F at the (10-12)[1-210] symmetric tilt grain boundary in hcp Ru, most stable interstitial site, one solute atom per 0.69 nm²
functional: r²SCAN
remark: this method missed its lab check
segregation energy relative to a substitutional site in bulk Ru (negative = favorable segregation): -0.74 eV